We ran HSE06 on In substituting for Si (next to 4 Hf and 4 Si) in HfSi2 in C2/c (1 in 20) and found that its density of states N(E) averaged over approximately E_F ± 0.4 eV is 0.177 states/eV per atom.

We ran r2SCAN+SOC on a neutral La interstitial in La₂Au₄InGa₃ in P4̄m2 (30-atom host supercell) and found that its density of states N(E) averaged over approximately E_F ± 0.4 eV is 0.438 states/eV per atom.

When Sb substituting for Al in B2 nickel monoaluminide in Pm3̄m (on 1 of 16 sublattice sites) is calculated with HSE06, the density of states N(E) averaged over approximately E_F ± 0.4 eV is 0.288 states/eV per atom.

We ran PBEsol on Hg substituting for Ga (10-fold site) in La₃Ga₃Al₈ in Immm (on 1 of 9 sublattice sites) and found that its density of states N(E) averaged over approximately E_F ± 0.4 eV is 0.347 states/eV per atom.